DFT results

We ran transition-state theory on r²SCAN+rVV10 on the reaction GeCl2(g) → GeCl2* (addition to dangling bonds; the Ge atom bridges the two sites) at two bonded surface atoms (bare Si and bare Si) on otherwise hydrogen-covered silicon (110) surface (1.25 nm² supercell) (remark: this method missed its lab check on barriers; a barrierless path may exist; a lower path may exist) and found that its log k (base 10, s⁻¹) referenced to the adsorbed state, T = 400 °C is 11.5, its log k (base 10, s⁻¹) referenced to the adsorbed state, T = 600 °C is 11.7, its log k (base 10, s⁻¹) referenced to the adsorbed state, T = 800 °C is 11.9 and its log k (base 10, s⁻¹) referenced to the adsorbed state, T = 1000 °C is 12.0.
When the reaction O-Hf(NEtMe)3* + H2O2 → O-Hf(NEtMe)2(OOH)* + HNEtMe (co-reactant's ligand exchange; following O-H* + Hf(NEtMe)4 → O-Hf(NEtMe)3* + HNEtMe; the grafted Hf is bonded to one O and one OH of the surface) on hydroxylated (101) surface of α-cristobalite SiO2, 4.9 OH nm⁻², all single silanols (1.63 nm² supercell) is calculated with transition-state theory on ωB97M-V//r²SCAN+rVV10 (remark: r2SCAN+rVV10 missed its lab check on barriers; a barrierless path may exist), the log k (base 10, s⁻¹) referenced to the adsorbed state, T = 100 °C is 9.8, the log k (base 10, s⁻¹) referenced to the adsorbed state, T = 200 °C is 10.3, the log k (base 10, s⁻¹) referenced to the adsorbed state, T = 300 °C is 10.6 and the log k (base 10, s⁻¹) referenced to the adsorbed state, T = 400 °C is 10.8.